Calculated properties

According to RPBE//r²SCAN+rVV10, the reaction Si2H6(g) → SiH3* + SiH3* (dissociative adsorption; SiH3 goes to the Ga atom and SiH3 to the As atom) at two top atoms that face each other across a trough (bare Ga and bare As) on clean (110) face of GaAs (1.35 nm² cell) (remark: r2SCAN+rVV10 missed its lab check on barriers) has an Ea from the adsorbed state of 1.64 eV, an ETS − E(separated reactants) of 1.91 eV, a reverse barrier of 1.40 eV and a maximum uphill energy along the reaction pathway, from any state to any later one of 1.91 eV.
According to transition-state theory on HSE06-D3(BJ)//r²SCAN+rVV10, the etch step (*Si)(*SiH)2Si• + SF4(g) → (*Si)(*SiH)2SiF + SF3(g) (the dangling bond taking F from SF4) on Si(110):H (1 H per top Si) (1.25 nm² cell) (remark: this method missed its lab check on barriers; semilocal DFT tends to lower or remove radicals' barriers) has a log₁₀[r(1 Torr, 25 °C)/s⁻¹] for reaction from the gas phase (r per free site) of -1.6, a log₁₀[r(1 Torr, 250 °C)/s⁻¹] for reaction from the gas phase (r per free site) of -0.1, a log₁₀[r(1 Torr, 600 °C)/s⁻¹] for reaction from the gas phase (r per free site) of 0.9, a log10 of the rate constant in s⁻¹ for reaction from the adsorbed state at 25 °C of 5.2, a log10 of the rate constant in s⁻¹ for reaction from the adsorbed state at 250 °C of 8.6 and a log10 of the rate constant in s⁻¹ for reaction from the adsorbed state at 600 °C of 10.4.
At the DFT (PBEsol) level, the Co–vacancy pair moving on the Ni sublattice in fcc Ni (path: the lowest for long-range travel) (remark: a rival form or path lies close; the same calculation in RPBE missed its lab check) shows a volume of migration, defined as +∂Em/∂p of 1.7 Å^3, a biaxial strain sensitivity of the activation energy for migration, (111) plane, tension positive, signed minimum over orientations of -36 meV/%, a rate of change of the diffusion barrier with equibiaxial tensile strain in the (111) plane, highest value over orientations of -30 meV/%, a lowest (signed) strain coefficient of the migration energy among orientations, under uniaxial tension along [100] of -85 meV/% and an upper limit over orientations of the slope of hopping barrier versus tensile strain, uniaxial loading along [100] of 33 meV/%.
According to HSE06 ΔSCF, an O atom (bonded to 2 Al at 1.69 Å with an angle of 123°; 2.5 Å into the amorphous Al2O3 from the interface) in a stack of Al2O3 film on the Ga-terminated GaSb(001) substrate (remark: atoms' shifts narrowly missed their lab check; one small model of the interface) has a core-level shift (CLS) of O 1s from its mean binding energy at interior sites of the amorphous Al2O3 of -2.00 eV.